Calculated properties

ωB97X-D3(BJ) gives gaseous SbMe2(NHMe)⁺ (doublet, cation of: dimethyl(methylamido)antimony) a Sb–C interatomic distance (central atom to ligand) of 2.113 Å, a r(Sb-N) of 1.985 Å, a bond angle ∠(C–Sb–C) of 106 °, a C-Sb-N bond angle (min.) of 100 ° and a maximum C-Sb-N angle of 101 °.
ωB97X-D3(BJ) gives gaseous Sb(vinyl)⁺ (doublet, cation of: vinylantimony) a Sb–C interatomic distance (central atom to ligand) of 2.044 Å.
ωB97X-D3(BJ) gives gaseous SbMe2(SMe) (name: (methanethiolato)dimethylantimony) a Sb–C interatomic distance (central atom to ligand) of 2.136 Å, a r(Sb-S) of 2.397 Å, a bond angle ∠(C–Sb–C) of 94 °, a C-Sb-S bond angle (min.) of 94 ° and a maximum C-Sb-S angle of 97 °.
PBE0-D3(BJ) predicts that gaseous SbMe3 has a coordination bond length Sb-C, central atom to ligand of 2.156 Å, an IAO atomic charge at the Sb center of 0.74 e and a Bader partial charge on the Sb centre of 1.08 e.
ωB97X-D3(BJ) gives gaseous SbEt⁺ (doublet, cation of: ethylantimony) a Sb–C interatomic distance (central atom to ligand) of 2.096 Å.
ωB97X-D3(BJ) predicts that gaseous SbPhCl2 (name: dichloro(phenyl)antimony) has a Sb–C interatomic distance (central atom to ligand) of 2.110 Å, a Sb–Cl interatomic distance (central atom to ligand) of 2.336 Å, a ∠C–Sb–Cl of 96 ° and a bond angle ∠(Cl–Sb–Cl) of 96 °.
ωB97X-D3(BJ) predicts that gaseous Sb(vinyl)2⁺ (singlet, cation of: divinylantimony) has a Sb–C interatomic distance (central atom to ligand) of 2.058 Å and a bond angle ∠(C–Sb–C) of 99 °.